- gaseous GeH2(NH2)2, name: diaminogermane: binary-encounter-Bethe (BEB) theory on Hartree-Fock orbitals with an ωB97M-V threshold (remark: not checked against measurements) peak electron-impact total ionization cross section (TICS) 9.40 Å², electron energy E_max at peak ionization cross section 72 eV
- Sn_Zn-H complex near the a-Al2O3/a-InGaZn4O7 interface, a-InGaZn4O7 side of interface 1, d = 0.3 Å: hybrid DFT (HSE06) (remark: one site in one model; not checked against measurements) E_bind (> 0 if bound) relative to interstitial H 6.9 Å into amorphous InGaZn4O7, E_F at CBM (a-InGaZn4O7) 0.46 eV